Simulation summary

Formula & Case & Theory & Remark & Result \\
\hline
Al-doped rutile TiO2 with 2 Al replacing Ti and 1 O vacancy per 16 formula units & epitaxial (100) film at a biaxial strain of -2%, most stable of the arrangements tested, Cm phase & r²SCAN+rVV10 & not checked against measurements; the rutile cell can't hold a distortion that may lower it & O character of the VBM 0.96; proportion of the conduction band edge derived from titanium states 0.94; proportion of the conduction band edge derived from oxygen states 0.06 \\
Mn substituting for Ru at the Σ3 (112)[1-10] symmetric tilt grain boundary in CsCl-type RuAl & 2.29 solute atoms per nm² & PBEsol + Landauer transport & the same calculation in r2SCAN missed its lab check on pure metals' clean boundaries; what a magnetic solute adds depends strongly on the functional; may not be converged & solute contribution to the specific grain boundary resistance 0.291 fΩ m²; specific resistance 0.913 fΩ m²; average electron reflection coefficient 55.6 %; ballistic Landauer conductance per unit area 0.6082 ×10¹⁵ S/m² \\
interstitial H in amorphous In-Zn oxide (In:Zn = 1:5) & Fermi level at the conduction band minimum, against ½H2 & HISS & a learned potential made the glass; the activation energy is too high, to judge by measurements & σ(E_f,min + Em,LR) over samples, q = +1 0.11 eV \\
β-Ga2O3 & complex formed by N replacing O and F replacing O, charge +1, spin 1/2, on the O site with 3 Ga at a mean 1.91 Å and the O site with 3 Ga at a mean 1.87 Å, about C1 symmetry, nucleus: F with 2 Ga at 1.92 to 2.17 Å, part of the defect, 2.89 Å from the atom with the most spin & r²SCAN on HSE06 geometries & - & Voronoi spin population of the atom 0.002 electrons \\
gas-phase dissociation SiMe2F → SiMeF + CH3 & - & B2GP-PLYP-D3(BJ)//ωB97X-D3(BJ) & not checked against measurements & bond dissociation energy (BDE) at 0 K 2.35 eV \\
Ru(0001)-supported In4 cluster & most favorable stacked or standing-up configuration & r²SCAN+rVV10 & the program warned about an electronic state & minimum In–In distance within the cluster 2.87 angstrom; nearest-neighbor distance to a surface Ru atom 2.59 angstrom; net Bader charge of the cluster 0.89 e; ms of the cluster (Hirshfeld, net) 0.0 μB; metal–support adhesion energy of the whole cluster, with the free cluster held in its adsorbed shape (positive if bound) 8.61 eV \\
bare (100) face of TiN & reaction [C4H9S]* + Mo(C6H6)2 → [C4H9S]Mo(C6H6)* + C6H6 at a full inhibitor layer of butanethiol (bound by BuSH → C4H9S* + ½ H2; 5.6 per nm²), less one molecule per cell,, 1.78 nm² supercell & r²SCAN+rVV10 & not checked against measurements; a structure isn't fully relaxed; other bonds change too; the reference layer relaxed to a lower form & reaction energy between isolated reactants and isolated products -0.23 eV \\
amorphous In-Zn-O with In:Zn = 5:1 & In atom (bonded to 4 O; to 6 O without the defect; 2.73 Å from the defect) at an O vacancy (charge +2; the missing O was bonded to 3 In and 1 Zn; nearest metals Zn at 2.5 Å, In at 2.6 Å, In at 2.7 Å, In at 2.7 Å and In at 3.0 Å) & LAK on r²SCAN geometries & such values missed their lab check, which had only other elements; a learned potential made the glass; the sign means little, as η is near 1 & ¹¹⁵In NQCC (C_Q) 313 MHz \\